Computed values

RhCa3O6 (space group R-3c, rhombohedral) (transition: Néel) was studied in r2SCAN linear response, where its Curie-Weiss temperature by linear response equals -79 K, its magnon bandwidth by linear response equals 20 meV and its magnon speed by linear response equals 8.8 km/s.
SnTi3B (space group Pm-3m, cubic) was studied in PBE, where its density equals 5.63 g/cm³, its energy above competing phases equals 53 meV/atom, its cohesive energy equals 5.54 eV/atom and its states at Fermi level equals 0.70 per eV per atom.